Computed values

Cu2As2ClF9 in P1, close pair / LDA (remark: not the ground state) / net spin moment of the cell: 0.000 μB / largest spin moment on one atom: 0.000 μB
copper(I) dicyanamide in Cmcm, Cu-site Co (CoCu), 1 in 8 / r2SCAN+D3(BJ) / lattice constant a: 3.394 Å / lattice constant b: 5.783 Å / lattice constant c: 15.49 Å / mean distance from the doped site to its 2 nearest neighbours: 1.843 Å / change in volume per atom: -1.339 %